Q: What does r²SCAN give for InSe2 in Cmcm?
A: The electrons per atom (filled shells, In 5s) is 1.0, the band centre from the Fermi level (filled shells, In 5s) is -5.74 eV, the electrons per atom (filled shells, In 5p) is 1.6, the electrons per atom (filled shells, Se 4p) is 4.4 and the band centre from the Fermi level (filled shells, Se 4p) is -2.52 eV.

Q: What does r²SCAN give for Ti3Mn4Al in P4/mmm, #123?
A: The electrons per atom (filled shells, Ti 3d) is 3.0, the band centre from the Fermi level (filled shells, Ti 3d) is -1.64 eV, the electrons per atom (filled shells, Mn 3d) is 5.8, the band centre from the Fermi level (filled shells, Mn 3d) is -2.30 eV, the electrons per atom (filled shells, Al 3p) is 2.6 and the band centre from the Fermi level (filled shells, Al 3p) is -3.48 eV.

Q: What does r²SCAN give for Eu(TeO3)Br in Pnma, #62?
A: The electrons per atom (filled shells, Te 5p) is 1.9, the band centre from the valence band top (filled shells, Te 5p) is -3.98 eV, the electrons per atom (filled shells, Br 4p) is 5.4, the band centre from the valence band top (filled shells, Br 4p) is -1.04 eV, the electrons per atom (filled shells, O 2p) is 4.9 and the band centre from the valence band top (filled shells, O 2p) is -2.38 eV.

Task: estimate the r²SCAN result for Zr5Fe4Zn in P4/mmm, #123.
Answer: electrons per atom (filled shells, Zr 4d) 3.2, band centre from the Fermi level (filled shells, Zr 4d) -2.02 eV, electrons per atom (filled shells, Fe 3d) 6.9, band centre from the Fermi level (filled shells, Fe 3d) -1.62 eV, electrons per atom (filled shells, Zn 3d) 9.9 and band centre from the Fermi level (filled shells, Zn 3d) -7.24 eV

Task: estimate the r2SCAN+U result for GdPuO4 in I41/amd, #141.
Answer: electrons per atom (filled shells, Gd 5d) 1.1, band centre from the valence band top (filled shells, Gd 5d) -3.24 eV, electrons per atom (filled shells, Gd 4f) 7.1, band centre from the valence band top (filled shells, Gd 4f) -2.49 eV, electrons per atom (filled shells, Pu 6d) 1.4 and band centre from the valence band top (filled shells, Pu 6d) -3.85 eV

Task: estimate the r2SCAN+U result for CdNiPuO6 in C2/c, #15.
Answer: electrons per atom (filled shells, Cd 4d) 9.9, band centre from the valence band top (filled shells, Cd 4d) -6.44 eV, electrons per atom (filled shells, Ni 3d) 8.0, band centre from the valence band top (filled shells, Ni 3d) -3.42 eV, electrons per atom (filled shells, Pu 6d) 1.6 and band centre from the valence band top (filled shells, Pu 6d) -3.96 eV

Q: What does r2SCAN+rVV10 give for C16H8N4O4 in P-1, #2?
A: The electrons per atom (filled shells, C 2p) is 2.5, the band centre from the valence band top (filled shells, C 2p) is -5.28 eV, the electrons per atom (filled shells, H 1s) is 0.6, the band centre from the valence band top (filled shells, H 1s) is -6.24 eV, the electrons per atom (filled shells, O 2p) is 4.7 and the band centre from the valence band top (filled shells, O 2p) is -3.10 eV.

Q: What does r²SCAN give for YPd2Al in R-3m, #166?
A: The electrons per atom (filled shells, Y 4d) is 1.9, the band centre from the Fermi level (filled shells, Y 4d) is -2.59 eV, the electrons per atom (filled shells, Pd 4d) is 9.3, the band centre from the Fermi level (filled shells, Pd 4d) is -3.54 eV, the electrons per atom (filled shells, Al 3p) is 2.2 and the band centre from the Fermi level (filled shells, Al 3p) is -3.00 eV.